First-principles data

Compound	Symmetry	System	Theory	Remark	Total-energy difference E − E(ordered P3) [meV atom⁻¹]
trigonal ordered Ge0.25Si0.75O2	P321, trigonal	ordering with P321 symmetry, 12% of pairs unlike	PW91	doubtful: it includes the strain energy of another functional's geometry	-5.347